Calculated properties

Calculations on TiMo2Ge6 (No. 21) with optB86b-vdW yield a DOS near E_F (about ±0.4 eV) of 0.411 states/eV per atom.